- Ir(cyclo[CCHCHCHCH])(cod) adsorbed on Ir(100), cod: 1,5-cyclooctadiene: RPBE//rev-vdW-DF2 (remark: the same calculation in rev-vdW-DF2 missed its lab check; an adsorbate's ring lies on the surface, and has nearly left its metal) formation energy (against Ir(s), CH4(g) and H2(g)) 13.95 eV
- As_Al substitutional defect near the Al2O3/In0.5Ga0.5As(001) interface (cation-terminated In0.5Ga0.5As face), 1.5 Å into the amorphous Al2O3 from interface 1, the upper cation-terminated (001) face of In0.5Ga0.5As against Al2O3, at a site bonded to 4 O, Fermi level at the VBM of In0.5Ga0.5As, against grey As and fcc Al: HSE06 hybrid DFT (remark: one site in one model; includes a wider rearrangement of the stack; not converged with the cell's size; a hybrid's energy for a metal is a doubtful reference; not checked against measurements) formation energy (charge -2) 7.07 eV
- self-trapped holes (a peroxide at charge +2) in amorphous In-Ga-Zn oxide (In:Ga:Zn = 2:3:1), on atoms within a few Å of an O site at the top of the valence band, originally bonded to Ga at 1.90 Å, Zn at 1.96 Å, In at 2.09 Å, Fermi level at the conduction band minimum, against the perfect film: HISS (remark: a learned potential made the glass; not checked against measurements, and a related check on crystals missed; one site in one model) formation energy (charge +2) 4.15 eV
- CH3CHCH/NiSi(010) (Ni/Si-terminated, axis convention b < a < c): RPBE//rev-vdW-DF2 (remark: the same calculation in rev-vdW-DF2 missed its lab check) formation energy (against CH4(g) and H2(g)) 2.87 eV
- interstitial H near the interface of orthorhombic Hf0.5Zr0.5O2(100) on amorphous SiO2, 2.3 Å into the orthorhombic Hf0.5Zr0.5O2 from interface 1, bonded to 1 O at charge +1, bonded to 1 Si at charge -1, Fermi level at the VBM of orthorhombic Hf0.5Zr0.5O2, against H2 molecules: r2SCAN meta-GGA (remark: one site in one model; its depth differs with its charge; not checked against measurements) formation energy (charge +1) -1.87 eV, formation energy (charge -1) 3.42 eV
- Ru(EtCp) adsorbed on Ru(10-15) precovered with 11.8 O per nm², 1.35 nm² cell: rev-vdW-DF2 (remark: this method missed its lab check on clean surfaces; the search may have missed a lower arrangement of the layer) formation energy (against Ru(s), CH4(g) and H2(g)) 5.92 eV
- atomic H adsorbed on Si-terminated CoSi2(111) precovered with 2.7 Me-amd per nm², 1.49 nm² cell, Me-amd: N,N'-dimethylacetamidinate: optB88-vdW//rev-vdW-DF2 (remark: the same calculation in rev-vdW-DF2 missed its lab check on clean surfaces; the layer rearranges into a lower form than its reference) formation energy (against H2(g)) -0.26 eV
- CH3CC on Al/Rh-terminated RhAl(110) in the presence of preadsorbed AlCl (4.9 × 10¹⁴ cm⁻²), 1.01 nm² cell: optB88-vdW//rev-vdW-DF2 (remark: the same calculation in rev-vdW-DF2 missed its lab check on clean surfaces) formation energy (against CH4(g) and H2(g)) 3.94 eV, change in adsorption energy from the clean surface (positive if weaker) 0.47 eV
- B on Si's site near the interface of SiO2 on Si(001) (model 3), 1.5 Å into the amorphous SiO2 from interface 2, at a site bonded to 4 O, Fermi level at the VBM of Si, against α-rhombohedral B and Si: r2SCAN meta-GGA (remark: one site in one model; not checked against measurements) formation energy (charge -1) 2.62 eV
- Ti(cyclo[CCHCHCHCH])(N(CH3)2)3 adsorbed on Si/Ti-terminated C54-TiSi2(131) (axes a < b < c): r2SCAN+rVV10//rev-vdW-DF2 (remark: the same calculation in rev-vdW-DF2 missed its lab check; an adsorbate's ring lies on the surface, and has nearly left its metal; some starts fell apart, so it may be short-lived) formation energy (against Ti(s), CH4(g), NH3(g) and H2(g)) 8.10 eV
- SiBrN(CH3)2/Mo5Si3(110) (Si-terminated): optB88-vdW//rev-vdW-DF2 (remark: the same calculation in rev-vdW-DF2 missed its lab check) formation energy (against CH4(g), NH3(g), SiH4(g), HBr(g) and H2(g)) -0.69 eV
- an N vacancy near the interface of SiO2 on GaN(1-100), 1.7 Å into the GaN from interface 1, at a site bonded to 4 Ga, Fermi level at the VBM of GaN, against N2 molecules: r2SCAN meta-GGA (remark: one site in one model; the defect moves or rebonds away from this site; not checked against measurements) formation energy (charge +1) 0.33 eV